First-principles data

With DFT (LDA), we obtain for HAuO₂ in Pmn2₁, no. 31 (remark: doubtful: the cell's symmetry or starting geometry may have kept it from a lower structure) a near-Fermi-level density of states (DOS, window half-width ≈ 0.2 eV) of 0.386 states/eV per atom.

In the lab, unstrained Hg2Nb2O7 (Fd-3m) shows a band gap of 1.8 eV. Calculations on pyrochlore Hg₂Nb₂O₇ ((001) plane strained biaxially by +0.5%) with HSE06+D3(BJ)-ATM yield a calculated E_gap of 2.06 eV.

Calculations on Ca₂N in R3̄m, no. 166 with MACE-MPA-0 (machine-learned potential) (remark: doubtful: it includes the strain energy of another functional's geometry) yield a formation energy of -0.79 eV atom⁻¹.

With DFT (PBEsol), we obtain for Cr3PbP in P-421m (remark: doubtful) a near-Fermi-level density of states (DOS, window half-width ≈ 0.2 eV) of 0.660 states/eV per atom, a spin polarization near the Fermi level of 30.13 % and a highest spin magnetic moment among all atomic sites of 2.474 μB.